Simulation summary

| compound | space group | system | method | remark | result |
|---|---|---|---|---|---|
| Al7BN8 | Cm | Hf on B's site, an ordered alloy | r2SCAN | - | number of unpaired electrons (q = +1) 0.0; number of unpaired electrons (q = 0) 1 |
| YAG garnet | - | interstitial Ta | r2SCAN | the spin is unsure; a lower state may be missing | number of unpaired electrons (q = +5) 0.0; number of unpaired electrons (q = +4) 1; number of unpaired electrons (q = +3) 0.0; number of unpaired electrons (q = +2) 1; number of unpaired electrons (q = -1) 0.0; on-site magnetic moment of Ta in the +4 charge state, integrated over the PAW sphere 0.61 μ_B |